When a C atom (bonded to 2 F and 2 C; one of 4 alike) of intact adsorbed octafluorocyclobutane on surface-hydroxylated m-ZrO2(-111) (4.5 OH_br/nm²) (coverage 0.75 per nm²) is calculated with HSE06 ΔSCF on r2SCAN+rVV10 geometries (remark: its lab check passed, but had no case like this), the C 1s BE (vs. E_vac of the adsorbate-free surface, one-point calibration to experiment) is 296.80 eV.

We ran LAK on r2SCAN geometries on a Ga atom (bonded to 4 O; 3.87 Å from the defect) at interstitial H (charge -1; as H on metal; nearest metals Ga at 1.6 Å, Ga at 1.9 Å, Ga at 2.9 Å, Ga at 3.0 Å and Ga at 3.4 Å) in a-Ga2O3 (remark: such values missed their lab check; a learned potential made the glass; usually not the lowest form at this charge; includes a lasting rearrangement of the glass) and found that its NQCC C_Q for Ga-71 is -14.3 MHz.

When the intermediate in the aqueous oxidation of the Si-C bond of Si(OH)F2-CH2SiH3 (a cluster model of SiC or SiCO) by H2SO5 (3 further explicit waters, etchant at 1 mol/L, its parts already together, multistep oxidation; at this point: adduct) is calculated with B3LYP-D4/C-PCM, the distance between the central Si and the leaving C is 1.856 Å.

We ran r²SCAN on the V_C–O complex in W2C (P-31m, trigonal) (the lowest of the inequivalent C sites) (remark: not checked against measurements; includes the vacancy's move to another kind of site) and found that its base-10 logarithm of the number of vacancies per host atom needed to bind half of the oxygen atoms at 100 °C is -9.9, its base-10 logarithm of the number of vacancies per host atom needed to bind half of the oxygen atoms at 400 °C is -5.7 and its base-10 logarithm of the number of vacancies per host atom needed to bind half of the oxygen atoms at 800 °C is -3.7.

When H2 adsorbed on Ru/Si-terminated CsCl-type RuSi(110) precovered with 8.2 Cl per nm² (0.97 nm² cell) is calculated with rev-vdW-DF2 (remark: this method missed its lab check on clean surfaces; the layer rearranges into a higher form than its reference, and a lower one may exist; the layer has a lower arrangement that the search missed; the search may have missed a lower arrangement of the layer), the energy of adsorption (negative = exothermic) is -0.23 eV and the adsorption energy difference from the bare surface (positive if weaker) is 0.12 eV.

We ran r2SCAN on HSE06 geometries on calcium on the hafnium site paired with tungsten on the hafnium site (CaHf–WHf) in m-HfO2 (charge +1, spin 1/2, about C1 symmetry, nucleus: O with 3 Hf at 2.04 to 2.19 Å, 2.8 Å from the atom with the most spin) (remark: this charge is never the stable one; the sign means little, as η is near 1) and found that its nuclear quadrupole coupling constant of ¹⁷O is -1.50 MHz.

We ran PBE0-D3(BJ)/SMD//B3LYP-D4 on the aqueous cleavage of the Sn-O bond of Sn(OH)3-OSn(OH)2CH3 (a cluster model of a tin-oxo resist) by H2O2 (keeping its O-O bond) (3 further explicit waters, etchant at 1 mol/L, a path on which the metal first binds the new group) (remark: this method missed its lab check; in ωB97M-V/SMD it lies below a neighboring minimum, so is no barrier from that side; includes the metal's uptake of water; the metal may hold too few waters; forms with a further bridge, which can be much lower, were left out) and found that its TS2 free energy referenced to the free reactants (H-transfer step, T = 25 °C) is -31.9 kJ mol⁻¹.

We ran r²SCAN on O at the Σ5 (210)[001] symmetric tilt grain boundary in fcc Au (most stable interstitial site, one solute atom per 0.76 nm²) (remark: this method missed its lab check) and found that its segregation energy relative to an interstitial site in bulk Au (negative = favorable segregation) is -0.54 eV.